Simulation summary

spinel trisilicon tetranitride by LDA (remark: doubtful: it includes the strain energy of another functional's geometry) → relative energy E_rel (reference: P31c structure) 68.59 meV/atom